Calculated properties

Compound, Space group, Case, Theory, Theoretical lowest direct bandgap [eV]
Zn4SnGeSi2N8, "P1, #1", -1% biaxial strain parallel to (001), HSE06@PBE, 3.413
InGaSe2, "P6_3mc, #186", -, HSE06@PBE, 1.064
Sr2OBr2, Cmmm, -, HSE06@PBE, 4.950
Al2GeSiO7, "Cm, #8", -, rev-vdW-DF2, 3.387